DFT results

When VPd2 [Cmcm] is calculated with BLYP, the magnetic moment is 0.2 μB/atom.